Calculated properties

## Sc₃PdO in Cmcm, No. 63, neutral scandium-site vacancy (V_Sc) (15-fold site), 30-atom supercell, referenced to the pure elements
GGA-PBEsol results
energy of formation: 2.32 eV